r2SCAN+rVV10 predicts that Tl2I3Br (space group P4/nmm, No. 129) (remark: without LO-TO splitting) has a highest zone-center phonon frequency of 171 cm⁻¹.